Simulation summary

r2SCAN meta-GGA predicts that a Si dangling bond (backed by two Si and one O) near the interface of SiO2 on Si(001) (1.2 Å into the Si from interface 1, total charge 0, reaction: Si-F + H2O → Si-OH + HF) (remark: one path at one site in one model; not checked against measurements) has an IS energy vs. isolated neutral passivated site + H₂O(g) of -0.47 eV, an E(TS) w.r.t. isolated passivated site (q = 0) + gas-phase H₂O of 1.08 eV and a ΔE of the final state (reference: passivated site alone at q = 0 and free H₂O) of -0.02 eV.
RPBE predicts that a Ga dangling bond back-bonded to three As atoms near the Al₂O₃/In₀.₅Ga₀.₅As(110) interface (1.2 Å into the In0.5Ga0.5As from interface 1, the upper (110) face of In0.5Ga0.5As against Al2O3, total charge 0, reaction: Ga-H + H2O → Ga-OH + H2) (remark: one path at one site in one model; not checked against measurements) has an IS energy vs. isolated neutral passivated site + H₂O(g) of 0.21 eV and an E(TS) w.r.t. isolated passivated site (q = 0) + gas-phase H₂O of 0.98 eV.
HSE06 hybrid DFT predicts that a Si dangling bond (backed by three Si) near the interface of HfSiO4 on Si(001) (0.5 Å into the Si from interface 2, the lower (001) face of Si against HfSiO4, total charge 0, reaction: Si-H + H2O → Si-OH + H2) (remark: one path at one site in one model; an end point may not be fully relaxed; not checked against measurements) has an IS energy vs. isolated neutral passivated site + H₂O(g) of 0.10 eV, an E(TS) w.r.t. isolated passivated site (q = 0) + gas-phase H₂O of 1.39 eV and a ΔE of the final state (reference: passivated site alone at q = 0 and free H₂O) of -0.32 eV.
r2SCAN+rVV10 gives Si_2O≡Si dangling bond near the Si(001)/HfO₂ interface (0.4 Å into the Si from interface 1, the upper (001) face of Si against HfO2, total charge 0, reaction: Si-H + H2O → Si-OH + H2) (remark: one path at one site in one model; the reactants have a lower arrangement; the start differs between HSE06 and r2SCAN; not checked against measurements) an IS energy vs. isolated neutral passivated site + H₂O(g) of 0.10 eV.